r2SCAN+rVV10 run on AlBiCl₄S [I4̄] finished: number of 6s electrons per bismuth atom in filled states = 1.9, centroid of the occupied Bi 6s PDOS (E_VBM = 0) = -9.15 eV, number of 6p electrons per bismuth atom in filled states = 2.0, number of 3p electrons per aluminum atom in filled states = 1.5, number of 3p electrons per sulfur atom in filled states = 4.5, centroid of the occupied S 3p PDOS (E_VBM = 0) = -1.32 eV
r2SCAN run on Ca₃Cu₄Ge₄ [Immm] finished: number of 3d electrons per copper atom in filled states = 9.7, normalized first moment of the occupied Cu 3d projected density of states about EF = -2.98 eV, number of 4s electrons per germanium atom in filled states = 1.6, normalized first moment of the occupied Ge 4s projected density of states about EF = -8.40 eV, number of 4p electrons per germanium atom in filled states = 3.6, normalized first moment of the occupied Ge 4p projected density of states about EF = -2.36 eV
r2SCAN run on Y2(CN2)3 [C2/m] finished: number of 4d electrons per yttrium atom in filled states = 1.3, centroid of the occupied Y 4d PDOS (E_VBM = 0) = -4.07 eV, number of 2p electrons per carbon atom in filled states = 1.9, centroid of the occupied C 2p PDOS (E_VBM = 0) = -5.04 eV, number of 2p electrons per nitrogen atom in filled states = 3.9, centroid of the occupied N 2p PDOS (E_VBM = 0) = -3.57 eV
r2SCAN run on Ag₃GePd₁₂ [P4/mmm] finished: number of 4p electrons per germanium atom in filled states = 2.5, normalized first moment of the occupied Ge 4p projected density of states about EF = -4.48 eV
r2SCAN run on As₄NiPd [P2₁/c] finished: number of 4p electrons per arsenic atom in filled states = 3.4, normalized first moment of the occupied As 4p projected density of states about EF = -3.45 eV
r2SCAN run on PSn₂ [Cmcm] finished: number of 5s electrons per tin atom in filled states = 1.6, normalized first moment of the occupied Sn 5s projected density of states about EF = -6.84 eV, number of 5p electrons per tin atom in filled states = 2.2, normalized first moment of the occupied Sn 5p projected density of states about EF = -3.93 eV, number of 3p electrons per phosphorus atom in filled states = 3.7, normalized first moment of the occupied P 3p projected density of states about EF = -3.60 eV
r2SCAN+U run on F₆Mn₂Sn [C2/m] finished: number of 3d electrons per manganese atom in filled states = 5.1, centroid of the occupied Mn 3d PDOS (E_VBM = 0) = -1.94 eV, number of 5s electrons per tin atom in filled states = 1.9, centroid of the occupied Sn 5s PDOS (E_VBM = 0) = -3.68 eV, number of 5p electrons per tin atom in filled states = 0.7, centroid of the occupied Sn 5p PDOS (E_VBM = 0) = -4.95 eV
r2SCAN run on GeLa₄Ru [C2/c] finished: number of 5d electrons per lanthanum atom in filled states = 2.2, normalized first moment of the occupied La 5d projected density of states about EF = -1.61 eV, number of 4f electrons per lanthanum atom in filled states = 0.2, normalized first moment of the occupied La 4f projected density of states about EF = -1.41 eV, number of 4d electrons per ruthenium atom in filled states = 7.3, normalized first moment of the occupied Ru 4d projected density of states about EF = -2.13 eV
r2SCAN run on Ca₂Ge₄IrRh₃ [P4̄m2] finished: number of 4d electrons per rhodium atom in filled states = 8.4, normalized first moment of the occupied Rh 4d projected density of states about EF = -3.02 eV, number of 5d electrons per iridium atom in filled states = 8.2, normalized first moment of the occupied Ir 5d projected density of states about EF = -3.26 eV, number of 4s electrons per germanium atom in filled states = 1.5, normalized first moment of the occupied Ge 4s projected density of states about EF = -9.41 eV
r2SCAN run on CeRhSn₂ [Cmcm] finished: number of 5s electrons per tin atom in filled states = 1.3, normalized first moment of the occupied Sn 5s projected density of states about EF = -7.60 eV, number of 5p electrons per tin atom in filled states = 2.6, normalized first moment of the occupied Sn 5p projected density of states about EF = -2.74 eV
r2SCAN run on BMn₂Rh₆ [Fm3̄m] finished: number of 3d electrons per manganese atom in filled states = 5.4, normalized first moment of the occupied Mn 3d projected density of states about EF = -2.82 eV, number of 4d electrons per rhodium atom in filled states = 8.3, normalized first moment of the occupied Rh 4d projected density of states about EF = -2.81 eV, number of 2p electrons per boron atom in filled states = 2.4, normalized first moment of the occupied B 2p projected density of states about EF = -5.13 eV
r2SCAN run on C₆IrK₃N₆ [Pbcn] finished: number of 2p electrons per nitrogen atom in filled states = 3.7, centroid of the occupied N 2p PDOS (E_VBM = 0) = -2.02 eV
r2SCAN+rVV10 run on BaBi₂Pd [Cmcm] finished: number of 6p electrons per bismuth atom in filled states = 3.7, normalized first moment of the occupied Bi 6p projected density of states about EF = -2.72 eV
r2SCAN run on K5GaSn2 [P21/m] finished: number of 3p electrons per potassium atom in filled states = 6.0, centroid of the occupied K 3p PDOS (E_VBM = 0) = -15.46 eV, number of 4s electrons per gallium atom in filled states = 1.3, centroid of the occupied Ga 4s PDOS (E_VBM = 0) = -6.15 eV, number of 4p electrons per gallium atom in filled states = 2.3, centroid of the occupied Ga 4p PDOS (E_VBM = 0) = -2.12 eV
r2SCAN+rVV10 run on CdCl₃Rb [Pnma] finished: number of 4p electrons per rubidium atom in filled states = 6.0, centroid of the occupied Rb 4p PDOS (E_VBM = 0) = -8.27 eV, number of 4d electrons per cadmium atom in filled states = 10, centroid of the occupied Cd 4d PDOS (E_VBM = 0) = -6.36 eV, number of 3p electrons per chlorine atom in filled states = 5.7, centroid of the occupied Cl 3p PDOS (E_VBM = 0) = -1.11 eV
r2SCAN run on AlNi₃Sc₃ [Cmcm] finished: number of 3d electrons per scandium atom in filled states = 1.9, normalized first moment of the occupied Sc 3d projected density of states about EF = -2.04 eV, number of 3d electrons per nickel atom in filled states = 8.9, normalized first moment of the occupied Ni 3d projected density of states about EF = -2.33 eV, number of 3p electrons per aluminum atom in filled states = 2.7, normalized first moment of the occupied Al 3p projected density of states about EF = -2.99 eV